Simulation summary

Within r²SCAN, rock-salt ThAs is found to have a crystal density of 9.38 g/cm^3, an energy relative to the most stable decomposition products of -233 meV atom⁻¹, a cohesive energy per atom of 6.01 eV/atom and a DOS at E<sub>F</sub> of 0.65 per eV per atom.

tetragonal Ag2 Al1 Ga1 Te4 (space group I-4, No. 82) was studied in r2SCAN+rVV10, where its crystal density equals 5.66 g/cm^3, its energy relative to the most stable decomposition products equals 1 meV atom⁻¹ and its cohesive energy per atom equals 3.24 eV/atom.

monoclinic Lu2 Mo1 O6 (space group C2/c, No. 15) was studied in r²SCAN, where its crystal density equals 8.21 g/cm^3, its energy relative to the most stable decomposition products equals -31 meV atom⁻¹ and its cohesive energy per atom equals 6.65 eV/atom.

Be3As2 (space group I41/acd) (no spin) was studied in r2SCAN+rVV10, where its crystal density equals 3.98 g/cm^3 and its cohesive energy per atom equals 3.73 eV/atom.

Within r²SCAN, Ta2MoIr (space group Fm-3m) is found to have a crystal density of 16.60 g/cm^3, an energy relative to the most stable decomposition products of 31 meV atom⁻¹, a cohesive energy per atom of 7.61 eV/atom and a DOS at E<sub>F</sub> of 0.69 per eV per atom.

trigonal Bi2 Sr2 Te5 (space group P-3m1, No. 164) was studied in rev-vdW-DF2, where its crystal density equals 6.34 g/cm^3 and its energy relative to the most stable decomposition products equals 32 meV atom⁻¹.

monoclinic O3 Si1 Sn1 (space group P2/c, No. 13) was studied in r2SCAN+rVV10, where its crystal density equals 4.46 g/cm^3, its energy relative to the most stable decomposition products equals 39 meV atom⁻¹ and its cohesive energy per atom equals 5.75 eV/atom.

Within r²SCAN, Zr5Pb3Sn (space group P63/mcm) is found to have a crystal density of 9.57 g/cm^3, an energy relative to the most stable decomposition products of -6 meV atom⁻¹, a cohesive energy per atom of 4.91 eV/atom and a DOS at E<sub>F</sub> of 0.49 per eV per atom.

olivine-type Mg<sub>2</sub>GeSe<sub>4</sub> was studied in r²SCAN, where its crystal density equals 4.33 g/cm^3, its energy relative to the most stable decomposition products equals -14 meV atom⁻¹ and its cohesive energy per atom equals 3.48 eV/atom.

Within r2SCAN+U, rhombohedral Mn3 O6 Te1 (space group R-3, No. 148) is found to have a crystal density of 5.28 g/cm^3 and an energy relative to the most stable decomposition products of 9 meV atom⁻¹. In experiments on it, the density is 5.31 g/cm³ (Mg3TeO6 type, X-ray density).

Within r²SCAN, cubic Ga1 Ti6 Zn1 (space group Pm-3, No. 200) is found to have a crystal density of 5.47 g/cm^3, an energy relative to the most stable decomposition products of 6 meV atom⁻¹, a cohesive energy per atom of 4.29 eV/atom and a DOS at E<sub>F</sub> of 0.51 per eV per atom.

orthorhombic Ag8 Sr3 (space group Immm, No. 71) was studied in r²SCAN, where its crystal density equals 6.77 g/cm^3, its energy relative to the most stable decomposition products equals 45 meV atom⁻¹, its cohesive energy per atom equals 2.78 eV/atom and its DOS at E<sub>F</sub> equals 0.36 per eV per atom.

monoclinic Cd2 Mn3 O8 (space group C2/m, No. 12) was studied in r2SCAN+U, where its crystal density equals 5.86 g/cm^3 and its energy relative to the most stable decomposition products equals -42 meV atom⁻¹.

Within r²SCAN, ErAsSe (space group Pnma) is found to have a crystal density of 8.18 g/cm^3, an energy relative to the most stable decomposition products of -23 meV atom⁻¹ and a DOS at E<sub>F</sub> of 0.01 per eV per atom.

CuNi9O10 (space group P-1) was studied in r2SCAN+U, where its crystal density equals 6.80 g/cm^3 and its energy relative to the most stable decomposition products equals 26 meV atom⁻¹.

Within GGA-PBEsol, Nb is found to have a crystal density of 8.82 g/cm^3, an energy relative to the most stable decomposition products of 0 meV atom⁻¹ and a DOS at E<sub>F</sub> of 1.44 per eV per atom. When it is measured, the density is 8.6 g/cm³ (bcc, 293 K).

Within r²SCAN, tetragonal Mn2 Rh1 (space group I4/mmm, No. 139) is found to have a crystal density of 8.36 g/cm^3, an energy relative to the most stable decomposition products of -41 meV atom⁻¹, a cohesive energy per atom of 4.37 eV/atom and a DOS at E<sub>F</sub> of 0.20 per eV per atom.

cubic Be3 Co1 (space group Fm-3m, No. 225) was studied in r²SCAN, where its crystal density equals 4.35 g/cm^3, its energy relative to the most stable decomposition products equals 86 meV atom⁻¹, its cohesive energy per atom equals 4.17 eV/atom and its DOS at E<sub>F</sub> equals 0.41 per eV per atom.

Within r2SCAN+rVV10, tetragonal PdS is found to have a crystal density of 6.69 g/cm^3, an energy relative to the most stable decomposition products of -128 meV atom⁻¹ and a cohesive energy per atom of 4.23 eV/atom. Experimentally, it has a density of 6.6 g/cm³ (B34) and a cohesive energy of 724 kJ/mol (heats of formation).

Within r2SCAN+rVV10, trigonal Cd1 O6 Sb2 (space group P-31m, No. 162) is found to have a crystal density of 6.57 g/cm^3, an energy relative to the most stable decomposition products of 5 meV atom⁻¹ and a cohesive energy per atom of 4.27 eV/atom.

monoclinic Ge1 Li1 Sb1 Se3 (space group P2<sub>1</sub>/c, No. 14) was studied in r2SCAN+rVV10, where its crystal density equals 5.17 g/cm^3, its energy relative to the most stable decomposition products equals 38 meV atom⁻¹ and its cohesive energy per atom equals 3.30 eV/atom.

Aurivillius-phase SrBi<sub>2</sub>Ta<sub>2</sub>O<sub>9</sub> (space group Cmc2<sub>1</sub>, No. 36) was studied in r2SCAN+rVV10, where its crystal density equals 8.84 g/cm^3, its energy relative to the most stable decomposition products equals -25 meV atom⁻¹ and its cohesive energy per atom equals 6.18 eV/atom. As measured, SrBi2Ta2O9 (Cmc21) has a density of 8.785 g/cm³ (orthorhombic layered perovskite, theoretical density from lattice constants).

monoclinic Ba1 O15 Pb4 Zr5 (space group Cm, No. 8) was studied in r²SCAN, where its crystal density equals 7.48 g/cm^3, its energy relative to the most stable decomposition products equals 33 meV atom⁻¹ and its cohesive energy per atom equals 6.26 eV/atom.

cubic Cr1 N32 Zr31 (space group Pm-3m, No. 221) was studied in GGA-PBEsol, where its crystal density equals 7.38 g/cm^3, its energy relative to the most stable decomposition products equals 22 meV atom⁻¹ and its DOS at E<sub>F</sub> equals 0.32 per eV per atom.